Computed values

Within DFT-r2SCAN, SrRh₆As₄ (P6̄m2) is found to have a ratio of the second-greatest to the greatest of the three principal plasma energies of 1, a share of sunlight that a flat surface absorbs of 47 %, a transmittance of daylight through a film 10 nm thick of 20 %, a plasmonic quality −ε1/ε2 at 633 nm of 0.00, a reflectance at 633 nm of 50 % and a contrast of the reflectance between polarisations at 633 nm of 4 points.

Fe4Zn5 (I4/mmm) was studied in DFT-r2SCAN, where its ratio of the second-greatest to the greatest of the three principal plasma energies equals 0.91, its share of sunlight that a flat surface absorbs equals 35 %, its transmittance of daylight through a film 10 nm thick equals 28 %, its plasmonic quality −ε1/ε2 at 633 nm equals 0.30, its reflectance at 633 nm equals 57 % and its contrast of the reflectance between polarisations at 633 nm equals 6 points.

Within DFT-r2SCAN, Sc6Te2Se (C2/m) is found to have a ratio of the second-greatest to the greatest of the three principal plasma energies of 0.80, a share of sunlight that a flat surface absorbs of 50 %, a transmittance of daylight through a film 200 nm thick of 0.00 %, a plasmonic quality −ε1/ε2 at 555 nm of 0.00, a reflectance at 555 nm of 46 % and a contrast of the reflectance between polarisations at 555 nm of 2 points.

Within DFT-r2SCAN, A15 triniobium aluminide is found to have a ratio of the second-greatest to the greatest of the three principal plasma energies of 1, a share of sunlight that a flat surface absorbs of 36 %, a transmittance of daylight through a film 10 nm thick of 18 %, a plasmonic quality −ε1/ε2 at 633 nm of 0.10, a reflectance at 633 nm of 61 % and a contrast of the reflectance between polarisations at 633 nm of 0 points.

Within DFT-r2SCAN, Ti₄WC₅ (I4/m) is found to have a ratio of the second-greatest to the greatest of the three principal plasma energies of 0.84, a share of sunlight that a flat surface absorbs of 49 %, a transmittance of daylight through a film 200 nm thick of 0.00 %, a plasmonic quality −ε1/ε2 at 555 nm of 0.00, a reflectance at 555 nm of 40 % and a contrast of the reflectance between polarisations at 555 nm of 0 points.

PrCu₂Sn₂ (P4/nmm) was studied in DFT-r2SCAN, where its ratio of the second-greatest to the greatest of the three principal plasma energies equals 1, its share of sunlight that a flat surface absorbs equals 41 %, its transmittance of daylight through a film 10 nm thick equals 21 %, its plasmonic quality −ε1/ε2 at 633 nm equals 0.00, its reflectance at 633 nm equals 54 % and its contrast of the reflectance between polarisations at 633 nm equals 3 points.

Zr₅Bi (R32) was studied in DFT-r2SCAN, where its ratio of the second-greatest to the greatest of the three principal plasma energies equals 1, its share of sunlight that a flat surface absorbs equals 40 %, its transmittance of daylight through a film 10 nm thick equals 17 %, its plasmonic quality −ε1/ε2 at 633 nm equals 0.00, its reflectance at 633 nm equals 58 % and its contrast of the reflectance between polarisations at 633 nm equals 4 points.

Within r2SCAN+rVV10, Au₄InSb₃ (Cmmm) is found to have a ratio of the second-greatest to the greatest of the three principal plasma energies of 0.94, a share of sunlight that a flat surface absorbs of 16 %, a transmittance of daylight through a film 10 nm thick of 15 %, a plasmonic quality −ε1/ε2 at 633 nm of 1.29, a reflectance at 633 nm of 80 % and a contrast of the reflectance between polarisations at 633 nm of 3 points.

Within DFT-r2SCAN, SrIr3Ga2 (P6/mmm) is found to have a ratio of the second-greatest to the greatest of the three principal plasma energies of 0.49, a share of sunlight that a flat surface absorbs of 32 %, a transmittance of daylight through a film 10 nm thick of 35 %, a plasmonic quality −ε1/ε2 at 633 nm of 1.10, a reflectance at 633 nm of 72 % and a contrast of the reflectance between polarisations at 633 nm of 12 points.

Nb₃C (Pmmn) was studied in DFT-r2SCAN, where its ratio of the second-greatest to the greatest of the three principal plasma energies equals 0.89, its share of sunlight that a flat surface absorbs equals 42 %, its transmittance of daylight through a film 10 nm thick equals 17 %, its plasmonic quality −ε1/ε2 at 633 nm equals 0.00, its reflectance at 633 nm equals 56 % and its contrast of the reflectance between polarisations at 633 nm equals 8 points.

Mn₂Ni₅Ge (Pbam) was studied in DFT-r2SCAN, where its ratio of the second-greatest to the greatest of the three principal plasma energies equals 0.89, its share of sunlight that a flat surface absorbs equals 39 %, its transmittance of daylight through a film 10 nm thick equals 20 %, its plasmonic quality −ε1/ε2 at 633 nm equals 0.14, its reflectance at 633 nm equals 60 % and its contrast of the reflectance between polarisations at 633 nm equals 5 points.

Within DFT-r2SCAN, Fe₆AlB₂ (Immm) is found to have a ratio of the second-greatest to the greatest of the three principal plasma energies of 0.93, a share of sunlight that a flat surface absorbs of 39 %, a transmittance of daylight through a film 10 nm thick of 22 %, a plasmonic quality −ε1/ε2 at 532 nm of 0.131, a reflectance at 532 nm of 55 % and a contrast of the reflectance between polarisations at 532 nm of 7 points.

Within DFT-r2SCAN, CrB-type scandium monosilicide is found to have a ratio of the second-greatest to the greatest of the three principal plasma energies of 0.50, a share of sunlight that a flat surface absorbs of 50 %, a transmittance of daylight through a film 10 nm thick of 32 %, a plasmonic quality −ε1/ε2 at 250 nm of 0.00, a reflectance at 250 nm of 45 % and a contrast of the reflectance between polarisations at 250 nm of 3 points.

Within DFT-r2SCAN, Pt₂InGa (Pmmn) is found to have a ratio of the second-greatest to the greatest of the three principal plasma energies of 0.89, a share of sunlight that a flat surface absorbs of 38 %, a transmittance of daylight through a film 10 nm thick of 29 %, a plasmonic quality −ε1/ε2 at 633 nm of 0.14, a reflectance at 633 nm of 53 % and a contrast of the reflectance between polarisations at 633 nm of 28 points.

PrZnSn (P6₃/mmc) was studied in DFT-r2SCAN, where its ratio of the second-greatest to the greatest of the three principal plasma energies equals 1, its share of sunlight that a flat surface absorbs equals 48 %, its transmittance of daylight through a film 10 nm thick equals 25 %, its plasmonic quality −ε1/ε2 at 250 nm equals 0.616, its reflectance at 250 nm equals 55 % and its contrast of the reflectance between polarisations at 250 nm equals 22 points.

Within DFT-r2SCAN, HoRuSi (Pnma) is found to have a ratio of the second-greatest to the greatest of the three principal plasma energies of 0.81, a share of sunlight that a flat surface absorbs of 49 %, a transmittance of daylight through a film 200 nm thick of 0.00 %, a plasmonic quality −ε1/ε2 at 555 nm of 0.00, a reflectance at 555 nm of 46 % and a contrast of the reflectance between polarisations at 555 nm of 11 points.

Within r2SCAN+rVV10, FeGa₂Al₆ (P6̄2m) is found to have a ratio of the second-greatest to the greatest of the three principal plasma energies of 0.42, a share of sunlight that a flat surface absorbs of 33 %, a transmittance of daylight through a film 10 nm thick of 6 %, a plasmonic quality −ε1/ε2 at 633 nm of 0.00, a reflectance at 633 nm of 67 % and a contrast of the reflectance between polarisations at 633 nm of 5 points.

Zr5Sn4 (P63/mcm) was studied in r2SCAN+rVV10, where its ratio of the second-greatest to the greatest of the three principal plasma energies equals 0.61, its share of sunlight that a flat surface absorbs equals 48 %, its transmittance of daylight through a film 10 nm thick equals 27 %, its plasmonic quality −ε1/ε2 at 633 nm equals 0.00, its reflectance at 633 nm equals 53 % and its contrast of the reflectance between polarisations at 633 nm equals 2 points.

Zr₆RuO (R3̄) was studied in DFT-r2SCAN, where its ratio of the second-greatest to the greatest of the three principal plasma energies equals 1, its share of sunlight that a flat surface absorbs equals 40 %, its transmittance of daylight through a film 10 nm thick equals 20 %, its plasmonic quality −ε1/ε2 at 633 nm equals 0.06, its reflectance at 633 nm equals 57 % and its contrast of the reflectance between polarisations at 633 nm equals 2 points.

MnFe₂Ge₃ (Cmmm) was studied in DFT-r2SCAN, where its ratio of the second-greatest to the greatest of the three principal plasma energies equals 0.83, its share of sunlight that a flat surface absorbs equals 48 %, its transmittance of daylight through a film 200 nm thick equals 0.00 %, its plasmonic quality −ε1/ε2 at 555 nm equals 0.00, its reflectance at 555 nm equals 52 % and its contrast of the reflectance between polarisations at 555 nm equals 6 points.

Y₂PtGe (P2₁/m) was studied in DFT-r2SCAN, where its ratio of the second-greatest to the greatest of the three principal plasma energies equals 0.78, its share of sunlight that a flat surface absorbs equals 48 %, its transmittance of daylight through a film 10 nm thick equals 27 %, its plasmonic quality −ε1/ε2 at 633 nm equals 0.00, its reflectance at 633 nm equals 52 % and its contrast of the reflectance between polarisations at 633 nm equals 7 points.

Ba₃Al₃Si₂ (P6₃/mmc) was studied in DFT-r2SCAN, where its ratio of the second-greatest to the greatest of the three principal plasma energies equals 1, its share of sunlight that a flat surface absorbs equals 51 %, its transmittance of daylight through a film 10 nm thick equals 23 %, its plasmonic quality −ε1/ε2 at 800 nm equals 0.00, its reflectance at 800 nm equals 49 % and its contrast of the reflectance between polarisations at 800 nm equals 4 points.

BaSnSb₂ (I4/mcm) was studied in r2SCAN+rVV10, where its ratio of the second-greatest to the greatest of the three principal plasma energies equals 0.83, its share of sunlight that a flat surface absorbs equals 58 %, its transmittance of daylight through a film 10 nm thick equals 24 %, its plasmonic quality −ε1/ε2 at 1550 nm equals 0.00, its reflectance at 1550 nm equals 36 % and its contrast of the reflectance between polarisations at 1550 nm equals 5 points.

Within DFT-r2SCAN, barium monogermanide (BaGe) (Cmcm) is found to have a ratio of the second-greatest to the greatest of the three principal plasma energies of 0.69, a share of sunlight that a flat surface absorbs of 60 %, a transmittance of daylight through a film 10 nm thick of 33 %, a plasmonic quality −ε1/ε2 at 633 nm of 0.00, a reflectance at 633 nm of 40 % and a contrast of the reflectance between polarisations at 633 nm of 8 points.